DFT results

| Compound | Space group | Method | Bare conduction-electron plasma energy E_p [eV] | Lowest bare plasma energy over all polarisations [eV] | Lowest plasmon excitation energy [eV] | Total solar absorptance of an opaque surface [%] | Light transmittance τ_v of a 10 nm layer [%] | Hyperbolic bandwidth [eV] |
|---|---|---|---|---|---|---|---|---|
| hexagonal Ca3In4Ge2 | P-62m | r2SCAN | 3.73 | 3.67 | 12.16 | 41 | 15 | 0.00 |
| tetragonal SrAl2Sn2 | I4/mmm | r2SCAN | 3.57 | 3.48 | 12.55 | 47 | 13 | 0.00 |